Computed values

r2SCAN run on B2K2NpO6 in R-3m, #166 finished: ΔE_f = -2.77 eV per atom
r2SCAN run on AlY2Zn2 in Immm, #71 finished: ΔE_f = -0.43 eV per atom
r2SCAN run on AsSc3Se in P21/m, #11 finished: ΔE_f = -1.34 eV per atom
r2SCAN run on ScTiNi4Al2 in P4/mmm finished: ΔE_f = -0.64 eV per atom
r2SCAN+rVV10 run on I6K2LaRb in R3, #146 finished: ΔE_f = -1.69 eV per atom
r2SCAN run on GaTi2Zn2 in Cmmm, #65 finished: ΔE_f = -0.25 eV per atom
r2SCAN run on CuIn3Mg12 in P4/mmm, #123 finished: ΔE_f = -0.07 eV per atom
r2SCAN run on C1b MnRhSb finished: ΔE_f = -0.46 eV per atom